First-principles data

compound & symmetry & theory & result & observed \\
\hline
S (sulphur) & P3221, No. 154 & r²SCAN+rVV10 shifted to the HSE06 gap & refractive index at 589 nm (across c) 2.21; refractive index at 589 nm (along c) 3.00 & S (Fddd): refractive index = 2.038 (native sulphur); S (α, orthorhombic, Fddd): refractive index = 2.0377 (at 589 nm, orthorhombic) \\
Zr3NiRhPtAl3 & P-6 & DFT-r2SCAN & shear modulus 60.0 GPa; Young's modulus 160 GPa; Poisson ratio 0.33; density 7.76 g/cm³; hydrostatic bulk modulus 158 GPa; universal anisotropy index 2.2 & - \\
Cl6 In1 Li2 Rb1 & R-3, No. 148 & DFT-r2SCAN & r2SCAN gap without the coupling 4.67 eV & - \\
Cl5 K1 Rb2 Zn1 & I4/mcm, No. 140 & r²SCAN+rVV10 shifted to the HSE06 gap & refractive index at long wavelengths 1.63; electronic permittivity 2.66; refractive index at 589 nm 1.65; birefringence at long wavelengths 0.003; birefringence at 589 nm 0.003; Abbe number 49 & - \\